We ran LDA on Cu4Sc3Y [P4/mmm] and found that its density of states within about 0.4 eV of the Fermi level is 0.852 states/eV per atom.
We ran r²SCAN+rVV10 on Zr substituting for V (next to 3 Ge and 7 Si) in V2Mo2Ge3Si5 [Amm2] (1 in 6) and found that its density of states within about 0.4 eV of the Fermi level is 0.326 states/eV per atom.
When a substitutional zirconium impurity at the uranium site in ReUB3 [P6_3/mmc] (site fraction 1/12) is calculated with rMS-RPBEl, the density of states within about 0.4 eV of the Fermi level is 0.657 states/eV per atom.
We ran HSE06 on NbVSb4 [Cm] and found that its density of states within about 0.4 eV of the Fermi level is 0.175 states/eV per atom.
We ran PBEsol on a substitutional gallium impurity at the gold site (next to 2 Au and 10 Cu) in Cu13Au3 [Amm2] (site fraction 1/6) and found that its density of states within about 0.4 eV of the Fermi level is 0.291 states/eV per atom.
When AuMgBa [P-6m2] is calculated with PBEsol, the density of states within about 0.4 eV of the Fermi level is 0.714 states/eV per atom.
When a neutral Ti vacancy (site 1 of 2) in Ti3C2O [C2/m] (36-atom cell) is calculated with BEEF-vdW, the density of states within about 0.4 eV of the Fermi level is 0.306 states/eV per atom.
When Ga substituting for Al (site 1 of 2) in D022 VAl3 [I4/mmm] (1 in 27) is calculated with PBEsol, the density of states within about 0.4 eV of the Fermi level is 0.294 states/eV per atom.